DFT results

polar orthorhombic (Pca21) ZrO2 with La on 6.25% of the cation sites and Cl on 3.12% of the anion sites, stress-free, one quasi-random Zr30La2O62Cl2 cell, single domain, axis 1 the long one and 3 along the polarization as counted from fluorite by r2SCAN+rVV10 → clamped-ion piezoelectric constant e33 0.59 C/m², internal-strain part of the piezoelectric constant e33 -2.47 C/m², clamped-ion elastic constant C33 394 GPa